DFT results

With PBEsol on HSE06 geometries, we obtain for a substitutional Ti impurity at the Zr site paired with a vacant O site (Ti$_{\mathrm{Zr}}$–Va$_{\mathrm{O}}$) in monoclinic zirconium oxide (No. 14) (charge +1, spin 1/2, on the O site with 3 Zr at a mean 2.09 Å, about C1 symmetry, nucleus: Ti with 6 O at 1.95 to 2.33 Å, part of the defect and with the most spin) (remark: transition-metal guests' couplings missed their lab check; the orbital term is left out, and may be large) an axial ⁴⁷Ti hyperfine coupling b (A∥ = a + 2b) of 12.3 MHz.
Calculations on an ordered monolayer of the thiol C11H24S (R-SH → RS* + ½ H2, R = undecyl) on pristine (111) facet of Ir (molecular coverage 4.49 nm⁻², 2 per periodic cell) with BEEF-vdW on rev-vdW-DF2 geometries (remark: not checked against measurements) yield a work function of the uncoated surface of 5.72 eV.
With hybrid DFT (HSE06), we obtain for a substitutional Os impurity at the Si site (Os$_{\mathrm{Si}}$) in 4H-carborundum (4H polytype, charge +2, spin 1, on the quasi-cubic site of Si, about C3v symmetry, nucleus: Os with 4 C at 1.94 Å, part of the defect and with the most spin) (remark: transition-metal guests' couplings missed their lab check; much of the isotropic part may be the PAW potential's error; the PAW potential made test molecules' isotropic parts too large; the orbital term is left out, and may be large; the isotropic part lacks core polarization; in a test radical the isotropic part was over 25% off the all-electron value) a principal ¹⁸⁹Os hyperfine value (smallest in size) of -164 MHz, a principal ¹⁸⁹Os hyperfine value (middle in size) of -178 MHz and a principal ¹⁸⁹Os hyperfine value (largest in size) of -178 MHz.
With r2SCAN+rVV10//rev-vdW-DF2, we obtain for N(CH$_3$)$_2$ elimination from surface-bound Mo(N(CH$_3$)$_2$)4, giving adsorbed Mo(N(CH$_3$)$_2$)3 and adsorbed N(CH$_3$)$_2$, on Mo(110) with 11.4 Si atoms/nm² preadsorbed (supercell area of 1.75 nm²) (remark: the same calculation in rev-vdW-DF2 missed its lab check on clean surfaces' barriers; the surface itself rearranges; DFT didn't follow the whole path; it binds differently on the clean surface) an energy of the transition state less that on the clean surface, both relative to the gas of 2.89 eV.